compound	space group	case	theory	result
C2Mn5Mo	Cmmm	-	r2SCAN meta-GGA	volume 11.7 Å³/atom
CuHg2Pd2Pt	P3m1	-	r2SCAN meta-GGA	energy of formation -0.12 eV/atom
NiSe6SnY2	Pmc21	-	r2SCAN+rVV10	volume 25.6 Å³/atom
CoO3Tc	R-3	double counting: following, kelvin: 600	r2SCAN+DMFT at 600 K	magnetic ions' share of the states at the poorer edge of the gap by DMFT, taken as 0 if there is no gap or a wide band sets it 59 %